Crystal & Symmetry & Theory & Result \\
\hline
orthorhombic La$_2$Mg$_4$RuPt & Amm2, #38 & r2SCAN meta-GGA & mean Bader basin volume V$_{Bader}$ of La 26.4 Å3; mean Bader basin volume V$_{Bader}$ of Mg 12.0 Å3; mean Bader basin volume V$_{Bader}$ of Ru 43.9 Å3; mean Bader basin volume V$_{Bader}$ of Pt 42.7 Å3 \\
SmCuSn & P63mc & r2SCAN meta-GGA & mean Bader basin volume V$_{Bader}$ of Sm 19.5 Å3; mean Bader basin volume V$_{Bader}$ of Cu 18.6 Å3; mean Bader basin volume V$_{Bader}$ of Sn 29.1 Å3 \\
hexagonal Y$_3$RhPt$_2$Zn$_3$ & P$\bar{6}$2m, #189 & r2SCAN meta-GGA & mean Bader basin volume V$_{Bader}$ of Y 14.9 Å3; mean Bader basin volume V$_{Bader}$ of Rh 22.7 Å3; mean Bader basin volume V$_{Bader}$ of Pt 28.2 Å3; mean Bader basin volume V$_{Bader}$ of Zn 16.6 Å3 \\
rhombohedral C$_{12}$H$_{24}$N$_3$O$_{12}$Tb & R3, #146 & r2SCAN+rVV10 & mean Bader basin volume V$_{Bader}$ of N 13.1 Å3; mean Bader basin volume V$_{Bader}$ of H 4.5 Å3; mean Bader basin volume V$_{Bader}$ of Tb 13.2 Å3; mean Bader basin volume V$_{Bader}$ of C 6.9 Å3; mean Bader basin volume V$_{Bader}$ of O 15.8 Å3 \\
Pd15CuIn4 & P4/mmm & r2SCAN meta-GGA & mean Bader basin volume V$_{Bader}$ of Pd 16.2 Å3; mean Bader basin volume V$_{Bader}$ of Cu 11.4 Å3; mean Bader basin volume V$_{Bader}$ of In 14.5 Å3 \\
tetragonal Cs$_4$AmO$_5$ & I4, #79 & r2SCAN meta-GGA & mean Bader basin volume V$_{Bader}$ of Cs 34.4 Å3; mean Bader basin volume V$_{Bader}$ of Am 16.2 Å3; mean Bader basin volume V$_{Bader}$ of O 16.9 Å3 \\
Ca2Ru2Ge2C & C2/m & r2SCAN meta-GGA & mean Bader basin volume V$_{Bader}$ of Ca 13.5 Å3; mean Bader basin volume V$_{Bader}$ of Ru 20.4 Å3; mean Bader basin volume V$_{Bader}$ of Ge 22.6 Å3; mean Bader basin volume V$_{Bader}$ of C 13.9 Å3 \\
triclinic C$_{19}$H$_{11}$Cl$_2$N$_3$O$_2$S & P$\bar{1}$, #2 & r2SCAN+rVV10 & mean Bader basin volume V$_{Bader}$ of C 9.7 Å3; mean Bader basin volume V$_{Bader}$ of H 5.8 Å3; mean Bader basin volume V$_{Bader}$ of O 18.2 Å3; mean Bader basin volume V$_{Bader}$ of N 13.0 Å3; mean Bader basin volume V$_{Bader}$ of S 25.4 Å3; mean Bader basin volume V$_{Bader}$ of Cl 30.3 Å3 \\
triclinic In$_2$USnBr$_8$ & P$\bar{1}$, #2 & r2SCAN+U & mean Bader basin volume V$_{Bader}$ of In 32.8 Å3; mean Bader basin volume V$_{Bader}$ of U 20.4 Å3; mean Bader basin volume V$_{Bader}$ of Sn 24.2 Å3; mean Bader basin volume V$_{Bader}$ of Br 41.0 Å3 \\
monoclinic Hf$_2$ZrCo$_4$As$_4$ & Pm, #6 & r2SCAN meta-GGA & mean Bader basin volume V$_{Bader}$ of Hf 13.5 Å3; mean Bader basin volume V$_{Bader}$ of Zr 13.4 Å3; mean Bader basin volume V$_{Bader}$ of Co 13.0 Å3; mean Bader basin volume V$_{Bader}$ of As 20.1 Å3 \\
orthorhombic Eu$_2$Re$_2$O$_7$ & Ima2, #46 & r2SCAN meta-GGA & mean Bader basin volume V$_{Bader}$ of Eu 16.4 Å3; mean Bader basin volume V$_{Bader}$ of Re 11.0 Å3; mean Bader basin volume V$_{Bader}$ of O 12.5 Å3 \\
Ba3AgAu3 & Imm2 & r2SCAN meta-GGA & mean Bader basin volume V$_{Bader}$ of Ba 29.7 Å3; mean Bader basin volume V$_{Bader}$ of Ag 28.5 Å3; mean Bader basin volume V$_{Bader}$ of Au 35.8 Å3 \\
TaFe2Ru & F-43m & r2SCAN meta-GGA & mean Bader basin volume V$_{Bader}$ of Ta 13.3 Å3; mean Bader basin volume V$_{Bader}$ of Fe 12.0 Å3; mean Bader basin volume V$_{Bader}$ of Ru 17.6 Å3 \\
Hf4GeP & P4/mcc & r2SCAN meta-GGA & mean Bader basin volume V$_{Bader}$ of Hf 17.6 Å3; mean Bader basin volume V$_{Bader}$ of Ge 20.8 Å3; mean Bader basin volume V$_{Bader}$ of P 19.3 Å3 \\
Zr2Pd9Cu & P4/mmm & r2SCAN meta-GGA & mean Bader basin volume V$_{Bader}$ of Zr 12.3 Å3; mean Bader basin volume V$_{Bader}$ of Pd 16.5 Å3; mean Bader basin volume V$_{Bader}$ of Cu 12.0 Å3 \\
tetragonal Ta$_5$NbPt$_2$ & P$\bar{4}$m2, #115 & r2SCAN meta-GGA & mean Bader basin volume V$_{Bader}$ of Ta 15.5 Å3; mean Bader basin volume V$_{Bader}$ of Nb 14.8 Å3; mean Bader basin volume V$_{Bader}$ of Pt 22.8 Å3 \\
trigonal NaMgScCl$_6$ & P$\bar{3}$1c, #163 & r2SCAN+rVV10 & mean Bader basin volume V$_{Bader}$ of Na 9.4 Å3; mean Bader basin volume V$_{Bader}$ of Mg 5.4 Å3; mean Bader basin volume V$_{Bader}$ of Sc 9.6 Å3; mean Bader basin volume V$_{Bader}$ of Cl 31.3 Å3 \\
Li2ZnGa & F-43m & r2SCAN meta-GGA & mean Bader basin volume V$_{Bader}$ of Li 3.5 Å3; mean Bader basin volume V$_{Bader}$ of Zn 22.8 Å3; mean Bader basin volume V$_{Bader}$ of Ga 27.0 Å3 \\
ZrNb4Mn5 & P4/mmm & r2SCAN meta-GGA & mean Bader basin volume V$_{Bader}$ of Zr 17.1 Å3; mean Bader basin volume V$_{Bader}$ of Nb 15.0 Å3; mean Bader basin volume V$_{Bader}$ of Mn 15.5 Å3 \\
InTe & P-6m2 & r2SCAN+rVV10 & mean Bader basin volume V$_{Bader}$ of In 27.6 Å3; mean Bader basin volume V$_{Bader}$ of Te 43.9 Å3 \\
orthorhombic Tl$_2$SnI$_4$ & Cmmm, #65 & r2SCAN+rVV10 & mean Bader basin volume V$_{Bader}$ of Tl 33.4 Å3; mean Bader basin volume V$_{Bader}$ of Sn 25.9 Å3; mean Bader basin volume V$_{Bader}$ of I 50.4 Å3 \\
orthorhombic Hf$_3$NiPt$_2$GaAl$_2$ & Amm2, #38 & r2SCAN meta-GGA & mean Bader basin volume V$_{Bader}$ of Hf 13.5 Å3; mean Bader basin volume V$_{Bader}$ of Ni 21.8 Å3; mean Bader basin volume V$_{Bader}$ of Pt 27.3 Å3; mean Bader basin volume V$_{Bader}$ of Ga 16.0 Å3; mean Bader basin volume V$_{Bader}$ of Al 8.7 Å3 \\
trigonal Ta$_3$C$_2$ & P$\bar{3}$m1, #164 & r2SCAN meta-GGA & mean Bader basin volume V$_{Bader}$ of Ta 13.8 Å3; mean Bader basin volume V$_{Bader}$ of C 11.2 Å3 \\
monoclinic BaNi$_2$Ge$_2$ & C2/m, #12 & r2SCAN meta-GGA & mean Bader basin volume V$_{Bader}$ of Ba 27.4 Å3; mean Bader basin volume V$_{Bader}$ of Ni 15.2 Å3; mean Bader basin volume V$_{Bader}$ of Ge 22.5 Å3 \\